1. tetragonal AuNiV<sub>3</sub> (I4mm): r²SCAN density of states at the Fermi level with spin-orbit coupling 0.81 per eV per atom
2. K4ThPu3S8 (R-3m): r2SCAN+rVV10 density of states at the Fermi level with spin-orbit coupling 0.61 per eV per atom
3. orthorhombic NiHfSi (Pnma): r²SCAN density of states at the Fermi level with spin-orbit coupling 0.13 per eV per atom, cohesion energy calculated with SO coupling 5.99 eV atom⁻¹
4. tetragonal SnCo<sub>2</sub>U<sub>2</sub> (P4/mbm): r²SCAN density of states at the Fermi level with spin-orbit coupling 1.14 per eV per atom
5. La4In3Sn (I4/mmm): r²SCAN density of states at the Fermi level with spin-orbit coupling 0.46 per eV per atom
6. tetragonal AuIr<sub>3</sub>Ca<sub>2</sub>Ge<sub>4</sub> (P-4m2): r²SCAN density of states at the Fermi level with spin-orbit coupling 0.53 per eV per atom
7. Y2Sn5 (Pmmn): r²SCAN density of states at the Fermi level with spin-orbit coupling 0.38 per eV per atom
8. Mg6Pd5Pt (Cmmm): r²SCAN density of states at the Fermi level with spin-orbit coupling 0.30 per eV per atom
9. La2PtCuSn4 (Amm2): r²SCAN density of states at the Fermi level with spin-orbit coupling 0.30 per eV per atom
10. Ca2Ni3IrGa4 (P-4m2): r²SCAN density of states at the Fermi level with spin-orbit coupling 0.46 per eV per atom
11. monoclinic Sn<sub>4</sub>InMg (P2<sub>1</sub>/c): r²SCAN density of states at the Fermi level with spin-orbit coupling 0.46 per eV per atom
12. tetragonal TaTiCu<sub>6</sub>S<sub>8</sub> (P-4m2): r²SCAN density of states at the Fermi level with spin-orbit coupling 0.64 per eV per atom, cohesion energy calculated with SO coupling 4.42 eV atom⁻¹
13. monoclinic OsScLi<sub>2</sub>O<sub>6</sub> (P2<sub>1</sub>/c): r²SCAN density of states at the Fermi level with spin-orbit coupling 0.35 per eV per atom, cohesion energy calculated with SO coupling 5.30 eV atom⁻¹
14. tetragonal CuUPN (P4/nmm): r²SCAN density of states at the Fermi level with spin-orbit coupling 0.37 per eV per atom
15. orthorhombic Sn<sub>3</sub>Ga<sub>2</sub>Sr<sub>3</sub> (Cmcm): r²SCAN density of states at the Fermi level with spin-orbit coupling 0.27 per eV per atom
16. VCoRhIr (Pmmm): r²SCAN density of states at the Fermi level with spin-orbit coupling 0.66 per eV per atom, cohesion energy calculated with SO coupling 5.57 eV atom⁻¹